Calculated properties

| Crystal | Space group | System | Theory | Remark | Result |
|---|---|---|---|---|---|
| Be<sub>2</sub>CdHgSe<sub>4</sub> | I-4, tetragonal | - | DFT-PBEsol | - | K<sub>0</sub> 64 GPa |
| MnAu<sub>5</sub> | P-62m, hexagonal | - | DFT-PBEsol | - | lowest Γ-point phonon frequency excluding acoustic modes (imaginary reported as negative) 52.90 1/cm |
| PNSe | I2<sub>1</sub>2<sub>1</sub>2<sub>1</sub>, orthorhombic | - | DFT-r2SCAN | - | lowest Γ-point phonon frequency excluding acoustic modes (imaginary reported as negative) 63.14 1/cm; average ε<sub>∞</sub> 5.399; direction-averaged n(0) 2.324 |
| Sr<sub>2</sub>PtO<sub>4</sub> | Cmmm, orthorhombic | on the lattice of Ca2PtO4 | PBE0-1/3 | - | calculated minimum direct energy gap 4.558 eV |
| NaLaVO<sub>4</sub> | P4/nmm, tetragonal | - | DFT-PBEsol | not the ground state | magnetic moment 0.10 μB per atom |
| ScGa<sub>2</sub>AlN<sub>4</sub> | Pmm2, orthorhombic | +3% uniaxial strain along [100], other dimensions held | DFT-PBEsol | - | calculated minimum direct energy gap 2.609 eV |
| InGa5As3Sb3 | P3m1 | - | N12 | - | calculated band-gap energy 0.00 eV |
| ordered Rb0.5K2.5P | P3m1, No. 156 | -0.75% biaxial strain in the (0001) plane | PET-OMat-S+D3(BJ) (machine-learned potential) | - | E(ε) − E(0) 0.474 meV/atom; mean in-plane stress σ<sub>∥</sub> (positive = tensile) -0.303 GPa |